Simulation summary

[optB88-vdW] BiSbSe3 in Pmn21: mean electron effective mass = 0.38 m_e
[DFT (r2SCAN)] CsKH2S2 in Pm, +1% biaxial strain in the (100) plane: lattice constant b = 5.395 Å, lattice constant c = 7.078 Å, density = 2.357 g/cm³, mean distance to the nearest neighbour = 1.922 Å, shortest distance from S to its first shell of neighbours = 1.344 Å, longest distance from S to its first shell of neighbours = 1.345 Å